Calculated properties

| Crystal | Symmetry | Case | Functional | Remark | Result |
|---|---|---|---|---|---|
| perovskite BiScO3 | - | stress-free, space group R3c, pseudocubic axes a ≤ b ≤ c | r²SCAN+rVV10 | not checked against measurements | average bond angle at the anions bridging octahedra 149.1 degrees; largest absolute difference between a cell angle and 90° 0.6 degrees |
| the reaction 3 AlH(CH3)2(g) + CoCl2(g) → CoAl(s) + 2 AlH(CH3)Cl(g) + 1/2 H2(g) + 4 CH3(g) | - | - | ωB97M(2) with measured sublimation enthalpies and rev-vdW-DF2's formation energy of the solid | the same calculation in ωB97M-V missed its lab check | change in enthalpy on reaction, ΔH, at 298 K 2.23 eV |
| reaction Sc(cyclo[CCHCHCHCH])* → Sc* + cyclo[CCHCHCHCH]* on Al/Sc-terminated Al3Sc(111) precovered with 10.3 N per nm² | - | supercell area of 1.16 nm² | harmonic transition-state theory on r²SCAN+rVV10//rev-vdW-DF2 | the same calculation in rev-vdW-DF2 missed its lab check on clean surfaces' barriers; the surface itself rearranges; the barrier may be far too high, as the path may not begin at the reactant's lowest pose; the saddle has no imaginary mode on a rigid slab; the layer rearranges into a higher form than its reference, and a lower one may exist; may include a further rebuilding of the surface | log10 of the reverse reaction rate per site in s⁻¹ at unit coverages and 300 °C 1.5 |
| Tl_i in a-SiN:H ([H] = 20 at.%) | - | total charge +1, sample mean over the set of cells | r2SCAN | the glass is a bond-switching model | q_Bader(Tl) at the migration saddle 0.64 e; total magnetisation at the diffusion saddle point 0 Bohr magnetons; NN distance of Tl (migration transition state, TS) 2.24 Å; host strain energy at the saddle point of the hop 1.46 eV |
| short-circuited RhAl/BaTiO₃/RhAl (001) heterostructure with Rh-terminated RhAl and with BaTiO₃ in the tetragonal P4mm phase | - | single-domain TiO₂-terminated slab, 17 cation layers thick, CsCl-type RhAl constrained to the slab's in-plane lattice, abrupt contacts | PBEsol on r²SCAN+rVV10 geometries | the same calculation in r2SCAN+rVV10 missed its lab check; the electrode is strained by up to 5.7%; carriers spilled into the film in r2SCAN+rVV10, so barriers and fields reflect a pinned band edge, not the interface; includes any change in the interface's bonding | electron barrier with polarization pointing away from the electrode minus that with it pointing toward the electrode 0.44 eV |
| the gas-phase dissociative ionization e⁻ + TaCl3Br2 → TaCl3Br⁺ + Br + 2 e⁻ | - | - | r²SCAN-D4//ωB97X-D3(BJ) | not checked against measurements | 0 K thermochemical limit for the reaction 10.04 eV |
| gas-phase reaction ZrEt(OMe)3 → ZrH(OMe)3 + C2H4 | - | - | transition-state theory on r²SCAN-D4//PBE0-D3(BJ) | not checked against measurements | log10(k∞/s⁻¹) at 200 °C -1.8; log10(k∞/s⁻¹) at 300 °C 0.7; log10(k∞/s⁻¹) at 400 °C 2.5 |
| zinc-blende gallium phosphide | - | oxygen in an interstitial position, charge-neutral | HSE06 | - | minimum oxygen–phosphorus separation r_min 1.57 Å; minimum oxygen–gallium separation r_min 1.84 Å; separation of oxygen from its 2nd nearest neighbouring gallium atom 2.73 Å; separation of oxygen from its 2nd nearest neighbouring phosphorus atom 3.00 Å; interatomic distance r(O–P) to the 3rd closest P atom 3.07 Å |
| amorphous Ga-Zn oxide (Ga:Zn = 2:1) | - | O atom (bonded to 1 Ga and 2 Zn; 3.83 Å from the defect) at interstitial H (charge -1; as a hydroxyl; nearest metals Ga at 2.4 Å, Zn at 2.4 Å, Ga at 2.7 Å, Ga at 2.9 Å and Ga at 2.9 Å) | HSE06 on r²SCAN geometries | such values missed their lab check; a learned potential made the glass; metals trap two of the electrons, and in HSE06 such forms are almost never as stable as charge +1; includes a lasting rearrangement of the glass | ¹⁷O NMR quadrupolar coupling parameter C_Q -4.52 MHz |
| R3m-phase InGaZnO₄ doped on the Zn site at Ge/(Ge + Zn) = 11.1 at.% (1.4×10²¹ Ge atoms/cm³) | - | crystalline, Ga and Zn in distinct layers, ordered neutral dopants, lattice constants fixed at pristine r2SCAN values, SOC neglected | TASK on r²SCAN geometries | the same calculation in HSE06 missed its lab check | calculated ΔE_g on doping (host-like band edges) -0.090 eV |
| shorted metal-insulator-metal capacitor with CoAl(110) electrodes and a wurtzite GaN(0001) dielectric | - | single-domain film of 8 cation layers, abrupt interfaces, CsCl-type CoAl coherently strained to the film | r²SCAN+rVV10 | the same calculation in HSE06 missed its lab check; sensitive to spin; in GaN, electron barriers came out too high and hole barriers too low | electron SBH at the interface on the tail side of the polarization vector 0.59 eV; electron barrier Φ_e at the interface with positive bound polarization charge 1.45 eV; hole barrier Φ_h at the interface with negative bound polarization charge 1.71 eV; hole injection barrier at the electrode to which the polarization points 0.86 eV |
| Li2AgGe | R-3m | r2SCAN structure | HSE06 | - | specific Sharvin conductance, (0001) plane 0.171 ×10¹⁵ S/m²; specific Sharvin conductance, (101̄0) plane 0.395 ×10¹⁵ S/m²; specific Sharvin conductance, (112̄0) plane 0.386 ×10¹⁵ S/m²; specific Sharvin conductance, (101̄1) plane 0.394 ×10¹⁵ S/m² |
| low-density a-InGaZnO₄ (ρ = 4.75 g/cm³) | - | O atom (bonded to 1 In, 1 Ga and 1 Zn; 2.74 Å from the defect) at interstitial H (charge -1; as H on metal; nearest metals Ga at 1.6 Å, In at 2.9 Å, Zn at 2.9 Å, In at 3.1 Å and Zn at 3.1 Å) | r2SCAN | such values missed their lab check; a learned potential made the glass; the structure isn't a minimum in HSE06; usually not the lowest form at this charge; includes a lasting rearrangement of the glass; the sign means little, as η is near 1 | ¹⁷O NMR quadrupolar coupling parameter C_Q -4.34 MHz; EFG asymmetry parameter η 0.91 |
| germanium (100) surface in the 2×1 reconstruction with one hydrogen atom at each end of every dimer | - | etch step (*Ge)2(*GeH)GeH + HCl(g) → (*Ge)2(*GeH)GeCl + H2(g) (HCl replacing H), cell area 1.28 nm² | RPBE//r²SCAN+rVV10 | r2SCAN+rVV10 missed its lab check on barriers | activation energy from the adsorbed state 1.26 eV; TS energy relative to isolated reactants 1.40 eV; reverse activation barrier with respect to the adsorbed final state 1.93 eV; overall activation energy (maximum energy rise from any state to any later state, desorption included) 1.40 eV |
| Ca-doped SrTiO₃ perovskite (2 Ca replacing Sr per 8 f.u.) | - | single quasirandom supercell optimized at zero stress, Pmm2, pseudocubic axes ordered a ≤ b ≤ c | r²SCAN+rVV10 | not checked against measurements; the perovskite cell's tilts and polarity may come from its cation order; the cell is polar, so this may be a frozen ferroelectric's response; omits the quantum motion that keeps real SrTiO3 non-polar; includes local shifts around the defects | point-charge polarization with formal ionic charges 14.8 μC cm⁻² |
| tungsten (W) | Im3̄m, no. 229 | W-site S at the energy barrier top for 1/2[11̄1] shear on (110) | PBEsol on r²SCAN geometries | not checked against measurements; a lower structure may be missing | segregation energy at the site closest to the fault plane (negative = bound) -1.076 eV |